Q: What does r2SCAN shifted to the HSE06 gap give for Cs2RbAlH6 (space group #225)?
A: The zero-frequency electronic refractive index is 1.79, the ε∞ is 3.20, the n at 589 nm is 1.83, the constringence is 25, the E_onset (direct absorption, α = 1/μm) is 4.66 eV and the calculated blueshift of the absorption onset from the bandgap is 0.80 eV.